DFT results

formula & case & method & remark & core-level In 3d binding-energy shift (relative to its element's mean in the defect-free film) [eV] \\
\hline
amorphous InGaZnO$_4$ with a low mass density of 5.53 g cm⁻³ & In atom (with a share of the trapped electrons; neighbours O at 2.18, 2.28 and 2.42 Å; nearest metal Ga at 3.05 Å; 3.42 Å from the defect) at interstitial H (charge -1; as a hydroxyl; nearest metals Zn at 2.4 Å, Zn at 2.5 Å, Zn at 2.6 Å, In at 3.3 Å and Ga at 3.4 Å) & LAK ΔSCF on r2SCAN geometries & not checked against measurements; a learned potential made the glass; it may ionize in a larger cell; metals trap two of the electrons, and in HSE06 such forms are almost never as stable as charge +1; includes a lasting rearrangement of the glass; without the cell's charged background, about 0.2 eV higher per unit of positive charge & -0.41 \\